Calculated properties

At the r2SCAN+rVV10//rev-vdW-DF2 level, the reaction NiCp2(g) + 10 NH3(g) → Ni(s) + 10 HCN(g) + 15 H2(g) (remark: this method missed its lab check, putting depositions too far uphill) shows an electronic contribution to the reaction energy of 21.79 eV, a thermodynamic driving force as ΔG of reaction at 200 °C, each gas at 1 bar of 9.39 eV, a thermodynamic driving force as ΔG of reaction at 300 °C, each gas at 1 bar of 7.53 eV and a thermodynamic driving force as ΔG of reaction at 400 °C, each gas at 1 bar of 5.62 eV.
At the rev-vdW-DF2 level, a parallel bilayer of CdI2-type ZnCl2 in AbC BcA stacking (sites lettered from the bottom, anions in capitals) (remark: not checked against measurements) shows a stacking energy relative to AbC AbC of 1.14 meV per unit cell, a perpendicular distance between facing atomic planes of neighbouring layers of 3.103 Å, an interlayer shear mode of rigid layers of 16.1 1/cm and an interlayer breathing frequency ωLB in the rigid-layer model of 35.7 1/cm.
According to DD-PBE0 on HSE06 geometries, the S-As pair (S_Si–As_Si) in silicon (Si) (charge 0, spin 1/2, about Cs symmetry, nucleus: Si with 1 S at 2.30 Å and 3 Si at 2.33 to 2.35 Å, with the most spin, mean of 2 alike) (remark: the cell is far too small for this state; the isotropic part lacks core polarization) has a ²⁹Si isotropic hf coupling (Axx + Ayy + Azz)/3 of -29.2 MHz and an anisotropic ²⁹Si hyperfine constant b (A∥ = a + 2b) of -9.18 MHz.
According to DD-RSH-CAM, Pd at the Hf position (Pd_Hf) in HZO (HfZrO4) (Cmmm) (remark: a charge may not be stable) has a zero-phonon line for electron capture in charge state -1 of 3.82 eV, a relaxation energy E_rel (electron capture, initial charge -1) of 1.50 eV, a mean energy of the phonons coupled to electron capture by a center of charge -1 of 76 meV, a Huang–Rhys factor (lower bound) for electron capture in the -1 charge state of 19.6, a classical energy barrier to non-radiative electron capture by the defect in charge state -1 of 0.90 eV and a luminescence band maximum for radiative capture of an electron by the defect with charge -1 of 2.32 eV.
At the DFT (r2SCAN) level, a Zn atom (with a share of the trapped electrons; neighbours O at 1.97, 2.00 and 2.05 Å; nearest metal In at 2.55 Å; 1.98 Å from the defect) at an O vacancy with one H 4.0 Å away (charge -1; as H on metal; the missing O was bonded to 4 Zn; the metals nearest to the vacant site are In at 1.9 Å, Zn at 2.0 Å, Zn at 2.0 Å, Zn at 2.0 Å and In at 3.2 Å) in amorphous In-Zn oxide (In:Zn = 1:5) (remark: not checked against measurements; a learned potential made the glass; it may ionize in a larger cell; metals trap two of the electrons, and in HSE06 such forms are almost never as stable as charge +1; without the cell's charged background, about 0.2 eV higher per unit of positive charge; with the core hole its sign may differ) shows an initial-state chemical shift of the Zn 1s binding energy from its mean in the defect-free film of 0.59 eV and a Zn 1s binding energy shift without final-state effects, relative to the same atom in the absence of the defect of 0.51 eV.
According to DFT (PBEsol), Ba/Hf co-doped SrTiO3 perovskite (6 Ba replacing Sr and 6 Hf replacing Ti per 8 f.u.) (one quasi-random cell, stress-free, space group Cm, pseudocubic axes a ≤ b ≤ c) (remark: the same calculation in PBEsol on the r2SCAN+rVV10 structure missed its lab check) has an optical dielectric constant along the a axis of 4.99, a clamped-ion permittivity along the b axis of 4.99 and a clamped-ion dielectric constant in the c direction of 4.83.
At the PBEsol on r2SCAN geometries level, Mn impurity in molybdenum phosphide (MoP) (P-6m2) (rich limits set by the pure elements or spontaneous vacancies, ignoring other compounds) (remark: not checked against measurements) shows a Q_int (equilibrium, Mo-rich, from the most stable site) of 4.17 eV and a Q_int (equilibrium, P-rich, from the most stable site) of 5.69 eV.
At the r2SCAN+rVV10 level, Zn and Zr co-doped wurtzite Al0.75Sc0.25N (2.08% and 2.08% of cation sites, respectively) (stress-free, one quasi-random Al34Sc12ZrZnN48 cell) shows a mean Bader charge on Al atoms of 2.50 e.
At the harmonic transition-state theory on optB88-vdW//rev-vdW-DF2 level, the reaction HCHO* → HCO* + H* on Ir(111) precovered with 7.8 CO per nm² (1.03 nm² cell) (remark: the same calculation in rev-vdW-DF2 missed its lab check on clean surfaces' barriers; the layer rearranges into a higher form than its reference, and a lower one may exist; any barrier to entering the layer is left out; the saddle is mainly another motion than the bond's breaking) shows a common logarithm of the reaction probability per surface collision from the gas phase at 300 °C, layer blocking not included of -0.9.
According to DFT (PBEsol), the band of the Ga-O stretch of OH bonded to Ga (one mode per cell) at the reacting site after the step O-SiH3* + H2O → O-SiH2(OH)* + H2 (earlier: SiH3(NiPr2) binds at O-H and loses NiPr2 as HNiPr2) on amorphous InGaZnO4 with 6.9 OH/nm² (1.2 nm² cell) (remark: one small patch, and a learned potential made the glass; the product may have lower forms) has a mean bond distance of the stretching bonds of 1.837 Å.
At the r2SCAN+rVV10 level, a bilayer of α-In2Se3-type Ga2Te3 (fourfold side down) in AbBcA BaAcB stacking (sites lettered from the bottom, anions in capitals) (remark: rough, as the gap is nearly or fully closed; a layer's own planes slip at some shifts, so it may keep its form only by symmetry) shows a perpendicular distance between facing atomic planes of neighbouring layers of 3.462 Å, an interlayer shear mode of rigid layers of 10.7 1/cm and an interlayer breathing frequency ωLB in the rigid-layer model of 19.0 1/cm.
According to PBE0-D3(BJ)//ωB97X-D3(BJ), a reaction intermediate along the gas-phase insertion pathway from Ga(CH3)3 and SiHCl to Ga(SiHClCH3)(CH3)2 (singlet, whose only reacting bonds are the old Ga-C and the new Si-C, off the path) (remark: not checked against measurements) has an enthalpy relative to the separated reactants at 298 K of -86.2 kJ mol⁻¹.
According to DD-PBE0 on HSE06 geometries, Al on Si's site next to a vacancy of O in ZrSiO4 (I41/amd) (charge 0, spin 1/2, about Cs symmetry, nucleus: O with 1 Si at 1.63 Å and 2 Zr at 2.07 to 2.28 Å, 5.51 Å from the atom with the most spin) has a Fermi contact hyperfine coupling a_iso of ¹⁷O of -11.0 MHz, an electron–nuclear dipolar coupling constant T for ¹⁷O (A∥ = A_iso + 2T) of -0.86 MHz, a ¹⁷O quadrupolar coupling constant CQ of -2.99 MHz and a spin density integrated over the atom's Voronoi cell of 0.006 electrons.
According to r2SCAN-D4/SMD//B3LYP-D4, the aqueous cleavage of the Si-Si bond of SiF3-SiH2PH2 (a cluster model of phosphorus-doped silicon) by water (3 further explicit waters, in pure water, associative path) (remark: this method missed its lab check) has a free energy of activation ΔG_act (25 °C, max. rise from reactants or any prior minimum) of 81.8 kJ mol⁻¹ and a log10 of the pseudo-first-order Eyring rate constant per bond in s⁻¹ at 25 °C in pure water of -1.5.
At the DFT (r2SCAN) level, an In atom (bonded to 6 O at 2.09 to 2.37 Å) (the lower in coupling of 2 such) in amorphous In2O3 (defect-free, quenched sample 7) (remark: such values missed their lab check, which had only other elements; a learned potential made the glass) shows a QCC C_Q for In-115 of -238 MHz and an electric field gradient asymmetry parameter of 0.52.
According to r2SCAN ΔSCF on HSE06 geometries, an added F atom (bonded to 1 Si at 1.61 Å; 0.6 Å into the amorphous SiO2 from the interface) at a Si dangling bond (backed by three Si, a model of the Pb1 centre) with added F (charge 0; at the interface) in a stack of SiO2 on Si(001) (remark: atoms' shifts narrowly missed their lab check; one small model of the interface) has a Si-VBM-referenced F 1s binding energy Eb with single-line calibration to experiment of 685.32 eV.
According to LAK on r2SCAN geometries, a Zn atom (bonded to 4 O; 2.79 Å from the defect) at interstitial H (charge -1; as H on metal; nearest metals Ga at 1.8 Å, Zn at 1.8 Å, Zn at 2.8 Å, In at 2.9 Å and Ga at 3.1 Å) in amorphous mixed oxide of indium, gallium and zinc in the atomic proportions 1:3:2 (remark: such values missed their lab check; a learned potential made the glass; usually not the lowest form at this charge) has a QCC C_Q for Zn-67 of -16.7 MHz.
According to optB86b-vdW, a parallel bilayer of CdCl2 on SnSe2 in AbC CaB stacking (sites lettered from the bottom, anions in capitals, strained to a common lattice) (remark: not checked against measurements; sensitive to the choice of valence shells) has a stacking energy relative to AbC AbC of 66.08 meV per unit cell and a perpendicular distance between facing atomic planes of neighbouring layers of 3.705 Å.
At the hybrid DFT (HSE06) level, the Zr-Si pair (Zr_Al–Si_Al) in α-aluminum oxide (R-3c) (charge -1, spin 1/2, about C1 symmetry, nucleus: Al with 6 O at 1.73 to 2.03 Å, 2.89 Å from the atom with the most spin) (remark: this charge is never the stable one) shows a ²⁷Al nuclear quadrupole coupling constant (NQCC) of -10.8 MHz, an asymmetry parameter η of 0.51, a spin density integrated over the atom's Voronoi cell of 0.005 electrons, an atomic s spin population ρs (PAW sphere) of 0.003 electrons, a p contribution to the site's PAW-sphere spin magnetisation of 0.001 electrons and a Nd↑ − Nd↓ in the atom's PAW sphere of 0.002 electrons.
At the hybrid DFT (HSE06) level, the vacancy-Zn pair (Vac_N–Zn_Ga) in gallium nitride (GaN) (charge +1, spin 1/2, about Cs symmetry, nucleus: Zn with 3 N at 1.95 to 1.96 Å, part of the defect, 3.5 Å from the atom with the most spin) (remark: this charge is never the stable one) shows a zinc-67 nuclear quadrupole coupling constant (NQCC) of 65.8 MHz, an asymmetry parameter η of 0.03, a spin density integrated over the atom's Voronoi cell of 0.089 electrons, a p contribution to the site's PAW-sphere spin magnetisation of 0.013 electrons and a Nd↑ − Nd↓ in the atom's PAW sphere of 0.006 electrons.
According to r2SCAN+rVV10, a polar Pca2_1 HfO2(001) slab between the Ti faces of two TiN(111) electrodes shorted together (8 cation planes thick, rock-salt TiN strained to fit the film, abrupt single-domain model, polarization counted from cubic fluorite, with 1/2 O added for each outermost cation at its top interface, polarized away from the top interface, planes counted from the interface that the polarization points away from) (remark: not checked against measurements) has a polar cation–anion off-centring along the film normal in cation layer 1 of 0.33 Å, a polar cation–anion off-centring along the film normal in cation layer 2 of 0.28 Å, a polar cation–anion off-centring along the film normal in cation layer 3 of 0.29 Å, a polar cation–anion off-centring along the film normal in cation layer 4 of 0.30 Å, a polar cation–anion off-centring along the film normal in cation layer 5 of 0.30 Å and a polar cation–anion off-centring along the film normal in cation layer 6 of 0.30 Å.
According to DFT (r2SCAN), an extra C atom in amorphous Ta50Si20N30 (mean over cells) (remark: not checked against measurements; a cell of the glass isn't fully settled; the settled glass's own saddles weren't calculated, which makes the barrier unsure; a most stable site has a host atom moved to another place, and a lower one may have been missed; a learned potential made the glass) has a zero-point vibrational energy correction to the activation energy of diffusion of -0.02 eV.
According to rev-vdW-DF2, an ordered monolayer of the carboxylic acid C12H25NO2 (R-COOH → RCOO* + H*, R = 11-aminoundecyl, H* on a surface anion) on rutile SnO2, clean (110) surface (remark: not checked against measurements; sensitive to the slab's thickness; a small difference, which magnifies errors) has a differential reaction energy per molecule from 2.33 to 3.11 molecules/nm² (negative = favorable) of -2.7 eV.
According to DFT (r2SCAN), Ta on W sites at the (211) twin boundary in C11b WSi2 (most stable site, one solute atom per 0.85 nm²) has a distance between the tantalum solute and its closest silicon neighbor of 2.49 Å, a distance between the tantalum solute and its closest tungsten neighbor of 3.30 Å, a Bader charge of the Ta solute of 0.88 e and an atomic volume of the Ta solute (Voronoi) of 14.6 Å^3.